DFT results

Compound; Space group; System; Method; Remark; Defect–defect interaction energy (negative if attractive) [eV]
K₄Y₂Sb₂Se₇I; Cm, No. 8; closely spaced impurity pair; r2SCAN+D3(BJ)+SOC; doubtful: it includes the strain energy of another functional's geometry; -0.366